Computed values

Calculations on SrMgAu2Si2 (P-3m1) with DFT (r2SCAN) yield a crystal density of 7.651 g/cm³, a mean nearest-neighbour distance of 2.701 Å, a unit-cell parameter a of 4.332 Å, a unit-cell edge length c of 7.505 Å and an avg. NN distance at the Au site (7 neighbors) of 2.733 Å. With DFT (r2SCAN), we obtain for Sn3N4 (Pnma) a crystal density of 7.671 g/cm³, a mean nearest-neighbour distance of 2.109 Å, a unit-cell parameter a of 10.32 Å, a b of 3.258 Å, a unit-cell edge length c of 10.61 Å and a Sn-site bond distance averaged over the first neighbor shell of 2.297 Å. In the lab, Sn3N4 (γ, spinel, Fd-3m) shows a density of 7.42 g/cm³. With hybrid DFT (HSE06), we obtain for Ca3CdO4 (Pmmm) a crystal density of 4.539 g/cm³, a mean nearest-neighbour distance of 2.377 Å, a unit-cell parameter a of 3.382 Å, a b of 4.775 Å, a unit-cell edge length c of 6.720 Å and an avg. NN distance at the Ca site (6 neighbors) of 2.384 Å. With DFT (r2SCAN), we obtain for GeTi5 (Cmmm) a crystal density of 5.250 g/cm³, a mean nearest-neighbour distance of 2.755 Å, a unit-cell parameter a of 3.942 Å, a b of 13.02 Å, a unit-cell edge length c of 3.846 Å and an avg. NN distance at the Ge site (12 neighbors) of 2.858 Å. With DFT (r2SCAN), we obtain for Ti2Zn (P-62m) a crystal density of 5.538 g/cm³, a mean nearest-neighbour distance of 2.733 Å, a unit-cell parameter a of 4.909 Å, a unit-cell edge length c of 4.629 Å and an avg. NN distance at the Zn site (12 neighbors) of 2.807 Å. Calculations on NaZnP (P-6m2) with DFT (r2SCAN) yield a crystal density of 3.224 g/cm³, a mean nearest-neighbour distance of 2.603 Å, a unit-cell parameter a of 3.984 Å, a unit-cell edge length c of 4.472 Å and an avg. NN distance at the Zn site (3 neighbors) of 2.300 Å. Calculations on Ge4Ta3V4W (I4mm) with DFT (r2SCAN) yield a crystal density of 11.28 g/cm³, a mean nearest-neighbour distance of 2.566 Å, a unit-cell parameter a of 5.061 Å, a unit-cell edge length c of 14.03 Å, a mean separation ⟨d⟩ between tantalum and its 5 closest neighbors of 2.637 Å and a mean separation ⟨d⟩ between tungsten and its 5 closest neighbors of 2.631 Å. Calculations on CuPdP (P4/nmm) with DFT (r2SCAN) yield a crystal density of 8.176 g/cm³, a mean nearest-neighbour distance of 2.390 Å, a unit-cell parameter a of 3.657 Å, a unit-cell edge length c of 6.102 Å and an avg. NN distance at the Cu site (4 neighbors) of 2.423 Å. With DFT (r2SCAN), we obtain for Sr4MgAg (P4/mmm) a crystal density of 3.303 g/cm³, a mean nearest-neighbour distance of 3.513 Å, a unit-cell parameter a of 4.041 Å, a unit-cell edge length c of 14.86 Å and a Sr-site bond distance averaged over the first neighbor shell of 3.861 Å. Calculations on Si8TiW3 (Pmmm) with DFT (r2SCAN) yield a crystal density of 8.428 g/cm³, a mean nearest-neighbour distance of 2.613 Å, a unit-cell parameter a of 3.206 Å, a b of 6.422 Å, a unit-cell edge length c of 7.885 Å and an avg. NN distance at the Ti site (10 neighbors) of 2.623 Å. With DFT (r2SCAN), we obtain for BBiCaS4 (C2/m) a crystal density of 3.830 g/cm³, a mean nearest-neighbour distance of 2.151 Å, a unit-cell parameter a of 13.01 Å, a b of 6.179 Å, a unit-cell edge length c of 8.792 Å and a lattice angle β of the conventional cell of 107.7 degrees. With DFT (r2SCAN), we obtain for MgIn2Te4 (magnesium indium telluride) (I-42m) a crystal density of 5.035 g/cm³, a mean nearest-neighbour distance of 2.813 Å, a unit-cell parameter a of 6.282 Å, a unit-cell edge length c of 12.78 Å and an avg. NN distance at the Te site (3 neighbors) of 2.817 Å. Experimentally, it has a density of 5.39 g/cm³ (β-Cu2HgI4 type) and a = 6.15, c = 12.3 Å (β-Cu2HgI4 type, X-ray diffraction). Calculations on Al2B2GaP5 (Cm) with hybrid DFT (HSE06) yield a crystal density of 3.017 g/cm³, a mean nearest-neighbour distance of 2.116 Å, a unit-cell parameter a of 19.03 Å, a b of 3.561 Å, a unit-cell edge length c of 5.057 Å and a lattice angle β of the conventional cell of 105.3 degrees. With DFT (r2SCAN), we obtain for Cu3In2Mg (P-3m1) a crystal density of 7.658 g/cm³, a mean nearest-neighbour distance of 2.699 Å, a unit-cell parameter a of 4.476 Å, a unit-cell edge length c of 5.557 Å and an avg. NN distance at the Cu site (8 neighbors) of 2.759 Å. With DFT (r2SCAN), we obtain for LiZnN (F-43m) a crystal density of 4.972 g/cm³, a mean nearest-neighbour distance of 2.108 Å, a unit-cell parameter a of 4.867 Å and an avg. NN distance at the N site (8 neighbors) of 2.108 Å. In experiments on it, the density is 4.61 g/cm³ (antifluorite type) and a = 4.877 Å (C1_b, ordered). With hybrid DFT (HSE06), we obtain for La2O6SrTi (C2/m) a crystal density of 5.851 g/cm³, a mean nearest-neighbour distance of 2.090 Å, a unit-cell parameter a of 10.03 Å, a b of 5.797 Å, a unit-cell edge length c of 5.842 Å and a lattice angle β of the conventional cell of 121.7 degrees.